Computed values

cubic BAs in F-43m, #216, biaxial tension, ε_xx = ε_yy, σ_zz = 0, z ⊥ (100) by r²SCAN -> biaxial elastic modulus M at small strain 323 GPa